Simulation summary

amorphous Ga-Zn-O with Ga:Zn = 1:5, Zn atom (bonded to 3 O and 1 H; to 4 O without the defect; 1.79 Å from the defect) at an O vacancy holding one H (charge +1; as H on metal; the missing O was bonded to 1 Ga and 2 Zn; nearest metals Ga at 1.8 Å, Zn at 1.9 Å, Zn at 2.4 Å, Zn at 3.3 Å and Zn at 3.6 Å)
functional: r2SCAN
remark: not checked against measurements; a learned potential made the glass; without the cell's charged background, about 0.2 eV higher per unit of positive charge; with the core hole its sign may differ
initial-state contribution to the Zn 1s binding energy shift from the average over Zn atoms in the defect-free film: 0.69 eV
initial-state Zn 1s core-level binding energy shift relative to the same atom in the defect-free structure: 1.14 eV